DFT results

Crystal & Symmetry & System & Method & Remark & Result \\
\hline
Rh$_4$NiZn (010) & C2/m, #12 & 11.8 Å thick film & r²SCAN & - & DOS near E$_F$ (about ±0.2 eV) 1.537 states/eV per atom \\
Sb$_2$AsTeS & C2/m, #12 & - & LDA & doubtful: it includes the strain energy of another functional's geometry & Sb$_2$AsS$_2$–Sb$_2$AsTe$_2$ mixing energy (C2/m endmembers as reference) 8.212 meV per atom \\
ZrBrCl & P2$_1$/m, #11 & - & PET-OMat-S+D3(BJ) (machine-learned potential) & - & arithmetic mean of the Voigt and Reuss shear moduli 22.30 GPa; E$_{Hill}$ 55.37 GPa; VRH Poisson's ratio 0.241 \\
Hf$_2$ZrSnS$_8$ & C2/m, #12 & isolated sheet, number of layers: 3 & HSE12 & - & CBM effective mass 0.36 m_e \\